First-principles data

Crystal	Symmetry	Case	Method	Remark	Result	measured
In3P2O8	I-43d	-	LDA	doubtful: it includes the strain energy of another functional's geometry	heat of formation -2.19 eV/atom	-
graphite (carbon)	P63/mmc	substitutional aluminum (site 1 of 2), 1 in 48	HSE06	-	calculated largest energy gap near the Fermi level 0.414 eV; calculated gap between the highest occupied and lowest unoccupied levels 0.000 eV	undoped C (graphite, P63/mmc): band gap 0.0 eV (0 K)
Al3Pd2Y	P6/mmm	aluminum-site nickel, 1 in 18	HSE06	-	density of electronic states g(E) within roughly 0.4 eV on either side of the Fermi level 0.371 states/eV per atom	-
Ta2WVS8	P3m1	neutral Ta vacancy (site 2 of 2), 36-atom cell	rVV10	-	density of electronic states g(E) within roughly 0.4 eV on either side of the Fermi level 0.440 states/eV per atom; spin polarization ratio near the Fermi energy -11.52 %; maximum site-projected spin moment 0.868 μB	-
Zr2Ta2WC5	C2/m	(100) surface, 13.8 Å film	PET-MAD-S 1.6 (machine-learned potential)	-	surface energy σ 3.49 J/m^2	-
Ag2Pd3Pt	P21/m	(001) surface, 8.4 Å film	r2SCAN+SOC	-	work function φ 4.74 eV	-
GaPt8	I4/mmm	-	PET-OMat-S (machine-learned potential)	-	bulk elastic modulus 228 GPa	-
AgIn3Sb2Te2	P-4m2	indium-site aluminum (next to 2 Sb and 2 Te), 1 in 12	HSE06	-	calculated largest energy gap near the Fermi level 0.501 eV; calculated gap between the highest occupied and lowest unoccupied levels 0.501 eV	-